Calculated properties

Compound, Space group, System, Theory, Result
Tl2CdGeTe4, I-42m, "+2% uniaxial strain along [001], other dimensions held", DFT-PBEsol, lowest zone-center optical phonon frequency (negative if imaginary) -28.97 cm-1
Ga2PAs, P3m1, on the lattice of In2PAs, DFT-PBEsol, lowest zone-center optical phonon frequency (negative if imaginary) 54.70 cm-1
Ge5S2Se2Te, "R-3m, no. 166", -, PET-OMat-S (machine-learned potential), lowest zone-center optical phonon frequency (negative if imaginary) -122.4 cm-1
Sn3Ge3N8, "R3, no. 146", -, DFT-PBE, lowest zone-center optical phonon frequency (negative if imaginary) 92.24 cm-1
Cu4NH, "P-43m, no. 215", +2.4% biaxial strain in the (001) plane, PBE+D3, lowest zone-center optical phonon frequency (negative if imaginary) 38.99 cm-1
InGaP2, "P3m1, no. 156", +1.5% biaxial strain in the (0001) plane, GFN1-xTB (tight binding), lowest zone-center optical phonon frequency (negative if imaginary) 41.60 cm-1
Ba4Zr3SnO12, "P4/mmm, no. 123", -2% biaxial strain in the (001) plane, MACE-MPA-0 (machine-learned potential), lowest zone-center optical phonon frequency (negative if imaginary) 60.49 cm-1
hexagonal-diamond Ge, -, at 3 GPa, optB88-vdW, lowest zone-center optical phonon frequency (negative if imaginary) 46.08 cm-1
WMnB8, "P2/m, no. 10", -, SevenNet-l3i5 (machine-learned potential), lowest zone-center optical phonon frequency (negative if imaginary) 130.2 cm-1
SnWO5, "I4mm, no. 107", -, PET-MAD-S 1.6 (machine-learned potential), lowest zone-center optical phonon frequency (negative if imaginary) -157.5 cm-1
LiCaPb2, "F-43m, no. 216", on the lattice of LiCaIn2, MACE-MPA-0 (machine-learned potential), lowest zone-center optical phonon frequency (negative if imaginary) 84.93 cm-1
TiW, "P2_1/m, no. 11", "+1.5% biaxial strain in the (001) plane, other dimensions held", DFT-r2SCAN, lowest zone-center optical phonon frequency (negative if imaginary) 130.1 cm-1
tetragonal PbTiO3, "P4mm, no. 99", -1.6% biaxial strain in the (001) plane, PET-MAD-S 1.6 (machine-learned potential), lowest zone-center optical phonon frequency (negative if imaginary) 100.5 cm-1
hexagonal diamond Si, "P6_3/mmc, no. 194", "+3.6% biaxial strain in the (0001) plane, other dimensions held", SevenNet-0 (machine-learned potential), lowest zone-center optical phonon frequency (negative if imaginary) 138.2 cm-1
SiGe, "P3m1, no. 156", -0.75% uniaxial strain along [0001], Tersoff (force field), lowest zone-center optical phonon frequency (negative if imaginary) 55.31 cm-1
Hf2TiSiO8, "I-4m2, no. 119", -, DFT-PBEsol, lowest zone-center optical phonon frequency (negative if imaginary) 112.4 cm-1; average ε∞ 4.508; direction-averaged n(0) 2.123; signed birefringence (nε − nω) 0.155